Computed values

We ran DFT-r2SCAN on ZnPdSr (P-6m2) and found that its shortest Pd–Zn distance is 2.53 Å and its shortest Sr–Pd distance is 3.33 Å.
When MnMgRbCl6 (C2) is calculated with r2SCAN+U+rVV10, the shortest Mn–Cl distance is 2.31 Å, the shortest Mg–Cl distance is 2.41 Å and the shortest Rb–Cl distance is 3.22 Å.
When CuRh9Fe2 (P4/mmm) is calculated with DFT-r2SCAN, the shortest Fe–Rh distance is 2.66 Å, the shortest Rh–Cu distance is 2.67 Å and the NN Rh–Rh separation is 2.67 Å.
When PtRuMgSc (F-43m) is calculated with DFT-r2SCAN, the shortest Mg–Ru distance is 2.74 Å, the shortest Sc–Pt distance is 2.74 Å and the shortest Sc–Ru distance is 2.74 Å.
We ran DFT-r2SCAN on ZnCo2Nb (Fm-3m) and found that its shortest Co–Zn distance is 2.57 Å and its shortest Nb–Co distance is 2.57 Å.
When Ag4La (I4/mmm) is calculated with DFT-r2SCAN, the NN Ag–Ag separation is 2.65 Å and the shortest La–Ag distance is 3.18 Å.
When Al2PdIr (Fm-3m) is calculated with DFT-r2SCAN, the shortest Ir–Al distance is 2.62 Å and the shortest Pd–Al distance is 2.62 Å.
When Mo5Ta (Cmmm) is calculated with DFT-r2SCAN, the NN Mo–Mo separation is 2.71 Å and the shortest Ta–Mo distance is 2.75 Å.
We ran DFT-r2SCAN on Ga9Pt2Ba3 (Immm) and found that its shortest Pt–Ga distance is 2.53 Å, its NN Ga–Ga separation is 2.67 Å and its shortest Ba–Ga distance is 3.32 Å.
When Rb2CePd3S6 (Fmmm) is calculated with r2SCAN+rVV10, the shortest Pd–S distance is 2.34 Å, the shortest Ce–S distance is 2.75 Å and the shortest Rb–S distance is 3.27 Å.
We ran DFT-r2SCAN on Al9LaSr2 (R-3m) and found that its NN Al–Al separation is 2.70 Å, its shortest La–Al distance is 3.33 Å and its shortest Sr–Al distance is 3.34 Å.
We ran r2SCAN+U on Cu3Sr2O4Cl2 (I4/mmm) and found that its shortest Cu–O distance is 1.93 Å, its shortest Sr–O distance is 2.59 Å and its shortest Sr–Cl distance is 3.08 Å.
When SnSc2C (R-3m) is calculated with DFT-r2SCAN, the shortest Sc–C distance is 2.29 Å and the shortest Sc–Sn distance is 3.17 Å.
We ran DFT-r2SCAN on CrTaTi (Amm2) and found that its NN Cr–Cr separation is 2.44 Å, its shortest Ti–Cr distance is 2.45 Å and its shortest Ta–Cr distance is 2.88 Å.
When Ga3Ti4Zr2C3 (C2/c) is calculated with DFT-r2SCAN, the shortest Ti–C distance is 2.10 Å, the shortest Zr–C distance is 2.30 Å and the NN Ga–Ga separation is 2.77 Å.
We ran DFT-r2SCAN on PtRuP (Pnma) and found that its shortest Ru–P distance is 2.29 Å and its shortest Pt–P distance is 2.36 Å.
When Sc2YRb3Se6 (C2/m) is calculated with r2SCAN+rVV10, the shortest Sc–Se distance is 2.75 Å, the shortest Y–Se distance is 2.86 Å and the shortest Rb–Se distance is 3.33 Å.
We ran DFT-r2SCAN on ordered Mg0.625Zn0.375 (I4/mcm) and found that its NN Zn–Zn separation is 2.50 Å and its shortest Mg–Zn distance is 2.75 Å.
We ran DFT-r2SCAN on In5IrSr (P4/mmm) and found that its shortest Ir–In distance is 2.78 Å, its NN In–In separation is 2.94 Å and its shortest Sr–In distance is 3.34 Å.
We ran r2SCAN+rVV10 on Zn3SbBr3 (Pm) and found that its shortest Zn–Br distance is 2.43 Å and its shortest Zn–Sb distance is 2.52 Å.
When RuLa7Cl12 (R-3) is calculated with r2SCAN+rVV10, the shortest La–Ru distance is 2.80 Å and the shortest La–Cl distance is 2.88 Å.
When K2Sb2SeS3 (P1) is calculated with r2SCAN+rVV10, the shortest Sb–S distance is 2.43 Å, the shortest Sb–Se distance is 2.58 Å and the shortest K–S distance is 3.14 Å.
We ran r2SCAN+rVV10 on AuK4ICl2 (P2/m) and found that its shortest K–Cl distance is 3.13 Å, its shortest K–Au distance is 3.34 Å and its shortest K–I distance is 3.40 Å.
We ran r2SCAN+rVV10 on Pu3RbBr8 (Pm-3m) and found that its shortest Pu–Br distance is 3.13 Å and its shortest Rb–Br distance is 3.28 Å.
We ran DFT-r2SCAN on VYGe (P4/nmm) and found that its shortest V–Ge distance is 2.60 Å and its shortest Y–Ge distance is 2.91 Å.
We ran DFT-r2SCAN on Ti3Ac2Cs2O10 (I4/mmm) and found that its shortest Ti–O distance is 1.73 Å, its shortest Ac–O distance is 2.62 Å and its shortest Cs–O distance is 2.88 Å.
We ran r2SCAN+rVV10 on BiAgFr2 (Cmcm) and found that its shortest Ag–Bi distance is 2.76 Å and its shortest Fr–Ag distance is 3.90 Å.
When Fe3ScGe2 (P63/mmc) is calculated with DFT-r2SCAN, the shortest Fe–Ge distance is 2.39 Å, the NN Fe–Fe separation is 2.48 Å and the shortest Sc–Ge distance is 2.83 Å.
We ran DFT-r2SCAN on Sc2MgPd4Al (P4/mmm) and found that its shortest Pd–Al distance is 2.74 Å, its shortest Sc–Pd distance is 2.74 Å and its shortest Mg–Pd distance is 2.80 Å.
When Li6Ag5Zn (C2/m) is calculated with DFT-r2SCAN, the shortest Li–Ag distance is 2.70 Å and the shortest Li–Zn distance is 2.73 Å.
We ran DFT-r2SCAN on Be7Rh5 (Immm) and found that its shortest Rh–Be distance is 2.26 Å and its NN Be–Be separation is 2.46 Å.
We ran DFT-r2SCAN on PdRu2V (P4/mmm) and found that its shortest Ru–Pd distance is 2.67 Å and its shortest V–Ru distance is 2.67 Å.